* 5-layer stack of WSe2 in AbA CaC AbA BaB AcA stacking, stacking written from the bottom layer up, anion sites capitalized: HSE06 on r²SCAN+rVV10 geometries (remark: not checked against measurements) V_2 − V_1 (mean electrostatic potential at each layer's atoms, layers numbered from the bottom) 51.0 mV, V_3 − V_2 (mean electrostatic potential at each layer's atoms, layers numbered from the bottom) -44.3 mV, V_4 − V_3 (mean electrostatic potential at each layer's atoms, layers numbered from the bottom) -1.1 mV, V_5 − V_4 (mean electrostatic potential at each layer's atoms, layers numbered from the bottom) -51.4 mV